crystal; case; functional; remark; shortest edge of the pseudocubic cell [Å]; middle edge of the pseudocubic cell [Å]; longest edge of the pseudocubic cell [Å]
antipolar Pbca phase of Hf0.5Zr0.5O2 with Ba substituted on 3.12% of the cation sites and 1.56% of the O sites vacant for charge compensation; clamped to the polar phase's (111) plane at +3% biaxial strain, in its own lowest orientation, one quasi-random Zr16Hf15BaO63 cell; DFT-LDA; not checked against measurements; 5.060; 5.103; 5.277
antipolar Pbca phase of ZrO2 with Ga substituted on 6.25% of the cation sites and 1.56% of the O sites vacant for charge compensation; clamped to the polar phase's (111) plane at -1% biaxial strain, in its own lowest orientation, one quasi-random Zr30Ga2O63 cell; r²SCAN+rVV10; not checked against measurements; 5.006; 5.064; 5.224
monoclinic (P21/c) ZrO2 with La on 6.25% of the cation sites, Sc on 6.25% of the cation sites and compensating vacancies on 3.12% of the O sites; stress-free, one quasi-random Zr28La2Sc2O62 cell; DFT-LDA; not checked against measurements; 5.121; 5.183; 5.249
scandium-doped HfO2 in the polar Pca2_1 phase, Sc on 6.25% of cation sites with compensating V_O on 1.56% of O sites; clamped to the polar phase's (111) plane at 0% biaxial strain, in its own lowest orientation, one quasi-random Hf30Sc2O63 cell; r²SCAN+rVV10; not checked against measurements; 5.025; 5.054; 5.222
vacancy-compensated Lu-doped HfO2 (monoclinic, P21/c) with 6.25% Lu on cation sites and 1.56% vacancies on O sites; clamped to the polar phase's (111) plane at 0% biaxial strain, in its own lowest orientation, one quasi-random Hf30Lu2O63 cell; DFT (r2SCAN); "not checked against measurements; the monoclinic phase is strongly distorted"; 5.075; 5.182; 5.406
P21/c HfO2 with 9.38% of the cations replaced by Y and 9.38% by V; stress-free, one quasi-random Hf26Y3V3O64 cell; hybrid DFT (HSE06); not checked against measurements; 5.123; 5.147; 5.360
antipolar orthorhombic (Pbca) HfO2 with Y on 6.25% of the cation sites and compensating vacancies on 1.56% of the O sites, with the dopants filling adjacent cation planes in turn, normal to the polar phase's c axis; stress-free, Hf30Y2O63 cell; DFT (r2SCAN); -; 5.025; 5.090; 5.239
antipolar orthorhombic (Pbca) HfO2 doped with 6.25 cat.% Ce; clamped to the polar phase's (001) plane at +3% biaxial strain, in its own lowest orientation, one quasi-random Hf30Ce2O64 cell; DFT (r2SCAN); not checked against measurements; 4.918; 5.210; 5.426